DFT results

r²SCAN gives amorphous Zn2SiO4 with one added Mo atom (midgap Fermi level) (remark: not checked against measurements; a learned potential made the glass; a higher charge may be more stable) an equilibrium charge state of 3 e. RPBE gives W_Si at the (011) twin boundary of MnP-type NiSi (one segregated atom for every 0.66 nm² of boundary) (remark: not checked against measurements) a Rice-Wang embrittlement energy per solute atom, signed negative for embrittlers and positive for cohesion enhancers, solute at its lowest-energy site on either fracture surface of -0.50 eV. HSE06 (relaxed in HSE06) predicts that oxygen vacancy in amorphous In–Ga–Zn–O (In:Ga:Zn = 1:2:1) (N = 171 atoms, sample 5) (remark: a learned potential made the glass; not checked against measurements; corrected for the glass's own relaxation) has a long-range migration enthalpy E_m from the ground-state site, q = +2 of 1.61 eV. rev-vdW-DF2//r²SCAN+rVV10 gives β-Si3N4(10-10) with 0.8 HF/nm² adsorbed on the bare surface (1.32 nm² supercell) (remark: a rebuilt layer, which a real surface needn't reach) a change in the vacuum level from the unmodified surface, with potentials aligned deep in the slab of -0.09 eV.